Calculated properties

r²SCAN predicts that NbTaTi₂Si₈ [Pm, no. 6] has a lattice constant a of 7.081 Å, a lattice constant b of 3.575 Å, a lattice constant c of 7.114 Å, a density of 5.658 g/cm³, a mean distance to the nearest neighbour of 2.498 Å and a β of the conventional cell of 104.4 °.
PBEsol predicts that Nb₂Ti₂CN₃ [Pmmm, no. 47] has a lattice constant a of 3.054 Å, a lattice constant b of 4.311 Å, a lattice constant c of 6.134 Å, a density of 6.901 g/cm³, a mean distance to the nearest neighbour of 2.147 Å and a shortest distance from Nb to its first shell of neighbours of 2.134 Å.
PBE predicts that magnesium aluminate [Imma, no. 74] has a lattice constant a of 5.709 Å, a lattice constant b of 5.777 Å, a lattice constant c of 8.121 Å, a density of 3.528 g/cm³, a mean distance to the nearest neighbour of 1.860 Å and a shortest distance from O to its first shell of neighbours of 1.795 Å. In the lab, MgAl2O4 (spinel, Fd-3m) shows a density of 3.58 g/cm³.
LDA gives Pt₂CsSe₃ [R-3m, no. 166] a lattice constant a of 7.396 Å, a lattice constant c of 20.49 Å, a density of 7.802 g/cm³, a mean distance to the nearest neighbour of 2.614 Å, a shortest distance from Se to its first shell of neighbours of 2.434 Å and a longest distance from Se to its first shell of neighbours of 2.507 Å.
PBE predicts that NbMnAs5 [Pnma] has a lattice constant a of 16.96 Å, a lattice constant b of 3.554 Å and a lattice constant c of 8.557 Å.
PBE gives TaTiO₄ [Pmn2₁, no. 31] ((100)-plane biaxial strain: -1%) a lattice constant a of 3.039 Å, a lattice constant b of 9.482 Å, a lattice constant c of 4.723 Å, a density of 7.146 g/cm³, a mean distance to the nearest neighbour of 1.972 Å and a shortest distance from O to its first shell of neighbours of 1.928 Å.
PBE predicts that CrMo₇N₈ [Cm, no. 8] ((001)-plane biaxial strain: -0.5%) has a lattice constant a of 9.867 Å, a lattice constant b of 5.687 Å, a lattice constant c of 5.616 Å, a density of 8.807 g/cm³, a mean distance to the nearest neighbour of 2.117 Å and a shortest distance from Cr to its first shell of neighbours of 2.044 Å.
PBE+U predicts that V2SeO4F2 [Imma] has a lattice constant a of 8.023 Å, a lattice constant b of 11.54 Å and a lattice constant c of 5.670 Å.